Computed values

Crystal, Symmetry, Theory, Result
Ti2Ta3Nb2C7, R3m, MACE-MPA-0 (machine-learned potential), Hill-averaged shear modulus GH 202.8 GPa; Young's modulus E in the Hill approximation 504.0 GPa; C11 583.0 GPa; C12 181.4 GPa; C13 211.7 GPa; C33 559.5 GPa
CsYHgS3, "Cmcm, no. 63", MACE-MPA-0 (machine-learned potential), Hill-averaged shear modulus GH 16.13 GPa; Young's modulus E in the Hill approximation 40.32 GPa; frequency of the highest optical mode at Γ in the computed cell 302.2 cm^-1; ν (Hill average) 0.250; polycrystalline longitudinal sound velocity 3.184 km/s; aggregate shear-wave velocity VS 1.838 km/s
SnSi7C8, F-43m, GFN1-xTB (tight binding), Hill-averaged shear modulus GH 126.7 GPa; Young's modulus E in the Hill approximation 313.2 GPa; C11 313.0 GPa; C12 139.8 GPa; C44 163.5 GPa; frequency of the highest optical mode at Γ in the computed cell 751.7 cm^-1
MoGeSi, C2/m, MACE-MPA-0 (machine-learned potential), Hill-averaged shear modulus GH 148.0 GPa; Young's modulus E in the Hill approximation 352.1 GPa; ν (Hill average) 0.190; polycrystalline longitudinal sound velocity 7.172 km/s; aggregate shear-wave velocity VS 4.438 km/s; elastic-constant Debye temperature TD 597.7 K
Pd3Pt3SiGe2, "Pm, no. 6", PET-OMat-S (machine-learned potential), Hill-averaged shear modulus GH 38.61 GPa; Young's modulus E in the Hill approximation 107.3 GPa; frequency of the highest optical mode at Γ in the computed cell 371.4 cm^-1; enthalpy of mixing ΔH_mix from the P1 end members PdPtGe and PdPtSi 3.808 meV atom⁻¹; ν (Hill average) 0.389; polycrystalline longitudinal sound velocity 4.066 km/s
ordered MgSi0.75Ge0.25N2, "P1, no. 1", SevenNet-l3i5+D3(BJ) (machine-learned potential), Hill-averaged shear modulus GH 96.90 GPa; Young's modulus E in the Hill approximation 244.7 GPa; frequency of the highest optical mode at Γ in the computed cell 917.6 cm^-1; enthalpy of mixing ΔH_mix from the Pna21 end members MgGeN2 and MgSiN2 6.968 meV atom⁻¹; ν (Hill average) 0.263; polycrystalline longitudinal sound velocity 9.286 km/s
InGaAl10N6P6, "P1, no. 1", SevenNet-0 (machine-learned potential), Hill-averaged shear modulus GH 36.09 GPa; Young's modulus E in the Hill approximation 95.96 GPa; frequency of the highest optical mode at Γ in the computed cell 554.7 cm^-1; enthalpy of mixing ΔH_mix from the Cm end members GaAl5N3P3 and InAl5N3P3 -1.020 meV atom⁻¹; ν (Hill average) 0.329; Vickers hardness (empirical model) 5.449 GPa
YIn2Ga9N12, "P1, no. 1", PET-OMat-S (machine-learned potential), Hill-averaged shear modulus GH 78.24 GPa; Young's modulus E in the Hill approximation 199.2 GPa; frequency of the highest optical mode at Γ in the computed cell 671.5 cm^-1; enthalpy of mixing ΔH_mix from the Pm end members InGa3N4 and YGa3N4 1.371 meV atom⁻¹; ν (Hill average) 0.273; polycrystalline longitudinal sound velocity 6.485 km/s
NaSc3HgSbAs3, "R3m, no. 160", DFT-PBE, Hill-averaged shear modulus GH 13.06 GPa; Young's modulus E in the Hill approximation 35.61 GPa; frequency of the highest optical mode at Γ in the computed cell 285.8 cm^-1; enthalpy of mixing ΔH_mix from the P-43m end members NaSc3HgSb4 and NaSc3HgAs4 1.689 meV atom⁻¹
ordered AlP0.5As0.25Sb0.25, "Pmm2, no. 25", PET-OMat-S (machine-learned potential), Hill-averaged shear modulus GH 38.59 GPa; Young's modulus E in the Hill approximation 97.32 GPa; frequency of the highest optical mode at Γ in the computed cell 389.2 cm^-1; ν (Hill average) 0.261; Vickers hardness (empirical model) 5.827 GPa; polycrystalline longitudinal sound velocity 6.084 km/s
PtNiSi, F-43m, PET-OMat-S (machine-learned potential), Hill-averaged shear modulus GH 40.91 GPa; Young's modulus E in the Hill approximation 114.2 GPa; C11 218.3 GPa; C12 165.1 GPa; C44 54.58 GPa
CuGaSSe, "P3m1, no. 156", PET-MAD-S 1.6 (machine-learned potential), Hill-averaged shear modulus GH 25.93 GPa; Young's modulus E in the Hill approximation 69.16 GPa; C11 100.1 GPa; C12 57.02 GPa; C13 43.56 GPa; C33 137.6 GPa
Eu3Zn6As5P, "P31m, no. 157", MACE-MPA-0 (machine-learned potential), Hill-averaged shear modulus GH 31.38 GPa; Young's modulus E in the Hill approximation 80.32 GPa; frequency of the highest optical mode at Γ in the computed cell 260.0 cm^-1; enthalpy of mixing ΔH_mix from the P-3m1 end members EuZn2P2 and EuZn2As2 1.488 meV atom⁻¹; ν (Hill average) 0.280; polycrystalline longitudinal sound velocity 4.006 km/s
Mg2Ga3AlO8, R-3m, SevenNet-l3i5+D3(BJ) (machine-learned potential), Hill-averaged shear modulus GH 76.46 GPa; Young's modulus E in the Hill approximation 199.9 GPa; C11 298.9 GPa; C12 125.9 GPa; C13 98.50 GPa; C33 314.6 GPa
B6P5N, P31m, PET-MAD-S 1.6 (machine-learned potential), Hill-averaged shear modulus GH 174.4 GPa; Young's modulus E in the Hill approximation 398.4 GPa; C11 436.8 GPa; C12 78.84 GPa; C13 36.21 GPa; C33 492.2 GPa
Sc3CdC, "Pm-3m, no. 221", vdW-DF-cx, Hill-averaged shear modulus GH 52.01 GPa; Young's modulus E in the Hill approximation 132.9 GPa; C11 145.2 GPa; C12 76.93 GPa; C44 68.97 GPa